Compound & Symmetry & Method & Difference between the lowest direct and fundamental band gaps (E_dir − Eg) in DD-r2SCANH [eV] \\
\hline
LiIn2Al2As3Se2 & I-4m2 & DD-r2SCANH with spin-orbit coupling & 0.00 \\